Formula & System & Theory & Remark & Result \\
\hline
W (110), bare & reaction Ta(NtBu)(NMe2)3 → C10H26N4Ta* + H* (by C-H scission; Ta(NtBu)(NMe2)3 = (tert-butylimido)tris(dimethylamido)tantalum), 1.13 nm² surface unit cell, gas-phase pressure of 10 Pa & transition-state theory on r2SCAN+rVV10 & this method missed its lab check on sticking probabilities; with estimated vibrations & log10(net TOF / s⁻¹) at 150 °C, without competing reactions 4.1; log10(net TOF / s⁻¹) at 250 °C, without competing reactions 4.1; log10(net TOF / s⁻¹) at 350 °C, without competing reactions 4.0; log10(net TOF / s⁻¹) at 450 °C, without competing reactions 4.0 \\
a-HfO2 with an OH site density of 6.7 sites/nm² & reaction [C4H9S]* + Hf(MeCp)2Me2 → Me* + [C4H9S]Hf(MeCp)2Me (Hf(MeCp)2Me2 = dimethylbis(methylcyclopentadienyl)hafnium) at a full inhibitor layer of butanethiol (bound by BuSH + OH* → C4H9S* + H2O; 3.3 per nm²), less one molecule per cell,, 1.19 nm² surface unit cell, gas-phase pressure of 10 Pa & transition-state theory on rev-vdW-DF2//r2SCAN+rVV10 & not checked against measurements; one patch of a glass that a learned potential made; with estimated vibrations & log10(net TOF / s⁻¹) at 150 °C, without competing reactions -12.2; log10(net TOF / s⁻¹) at 250 °C, without competing reactions -9.4; log10(net TOF / s⁻¹) at 350 °C, without competing reactions -8.2 \\
β-Si3N4(0001) with 6.0 OH/nm² and 6.0 NH/nm² & reaction O-H* + Ru(chd)(CO)3 → O-Ru(CO)3(chd·H)* (Ru(chd)(CO)3 = tricarbonyl(1,3-cyclohexadiene)ruthenium), 1.50 nm² surface unit cell, gas-phase pressure of 10 Pa & transition-state theory on r2SCAN+rVV10 & this method missed its lab check on sticking probabilities; a lower path may exist; the product can fall back, so it assumes a further step that takes 1 s; the slab has a lower form; with estimated vibrations & log10(net TOF / s⁻¹) at 150 °C, without competing reactions -12.9; log10(net TOF / s⁻¹) at 250 °C, without competing reactions -13.1; log10(net TOF / s⁻¹) at 350 °C, without competing reactions -13.2; log10(net TOF / s⁻¹) at 450 °C, without competing reactions -13.3 \\
α-cristobalite SiO2(101) with 4.9 Cl per nm² & reaction SiMe3(NMe2) → SiMe3* + NMe2* (opening one of the surface's Si-O bonds; SiMe3(NMe2) = (dimethylamino)trimethylsilane), 1.63 nm² cell, gas at 10 Pa & transition-state theory on ωB97M-V//r2SCAN+rVV10 & r2SCAN+rVV10 missed its lab check on sticking probabilities; the product can fall back, so it assumes a further step that takes 1 s; with estimated vibrations & log10(net TOF / s⁻¹) at 150 °C, without competing reactions -38.4; log10(net TOF / s⁻¹) at 250 °C, without competing reactions -34.2; log10(net TOF / s⁻¹) at 350 °C, without competing reactions -31.3; log10(net TOF / s⁻¹) at 450 °C, without competing reactions -29.2 \\
Ru (0001), bare & reaction Ta(NtBu)(NMe2)3 → C10H26N4Ta* + H* (by C-H scission; Ta(NtBu)(NMe2)3 = (tert-butylimido)tris(dimethylamido)tantalum) at a full inhibitor layer of aniline (bound by aniline → C6H6N* + ½ H2; 1.9 per nm²), 1.57 nm² surface unit cell, gas-phase pressure of 10 Pa & transition-state theory on rev-vdW-DF2//r2SCAN+rVV10 & not checked against measurements; assumes that the H is carried off; with estimated vibrations & log10(net TOF / s⁻¹) at 150 °C, without competing reactions -3.0; log10(net TOF / s⁻¹) at 250 °C, without competing reactions -3.8; log10(net TOF / s⁻¹) at 350 °C, without competing reactions -4.3 \\
H-covered Co(0001) (1 ML, fcc sites) & reaction H2 → H* + H*, 0.84 nm² surface unit cell, gas-phase pressure of 10 Pa & transition-state theory on r2SCAN+rVV10 & this method missed its lab check on barriers; assumes that the H is carried off & log10(net TOF / s⁻¹) at 150 °C, without competing reactions -11.6; log10(net TOF / s⁻¹) at 250 °C, without competing reactions -8.9; log10(net TOF / s⁻¹) at 350 °C, without competing reactions -7.1; log10(net TOF / s⁻¹) at 450 °C, without competing reactions -5.7 \\
a-Al2O3 with an OH site density of 7.2 sites/nm² & reaction W(CO)6 → W(CO)5* + CO at a full inhibitor layer of (dimethylamino)trimethylsilane (bound by SiMe3(NMe2) + H* → SiC3H9* + C2H7N; 2.7 per nm²), 1.11 nm² surface unit cell, gas-phase pressure of 10 Pa & transition-state theory on HSE06-D3(BJ)//r2SCAN+rVV10 & not checked against measurements; one patch of a glass that a learned potential made; the slab has a lower form; with estimated vibrations & log10(net TOF / s⁻¹) at 150 °C, without competing reactions -30.2; log10(net TOF / s⁻¹) at 250 °C, without competing reactions -24.6; log10(net TOF / s⁻¹) at 350 °C, without competing reactions -20.7 \\
clean (100)-oriented TiN surface & reaction MoOF4 → MoF4* + O*, 1.16 nm² surface unit cell, gas-phase pressure of 10 Pa & transition-state theory on optB88-vdW//r2SCAN+rVV10 & r2SCAN+rVV10 missed its lab check on sticking probabilities; the product can fall back, so it assumes a further step that takes 1 s; with estimated vibrations & log10(net TOF / s⁻¹) at 150 °C, without competing reactions -11.1; log10(net TOF / s⁻¹) at 250 °C, without competing reactions -8.7; log10(net TOF / s⁻¹) at 350 °C, without competing reactions -7.4; log10(net TOF / s⁻¹) at 450 °C, without competing reactions -6.4 \\